Computed values

Calculations on ordered Sr0.25Ca0.75S in P4/mmm (uniaxial strain ∥ [110]: -0.75%) with PET-OMat-S (machine-learned potential) yield an atomic volume of 24 Å^3/atom.
With r2SCAN+D3(BJ), we obtain for MoVSe4 in P-6m2 a formation enthalpy of -0.8 eV atom⁻¹.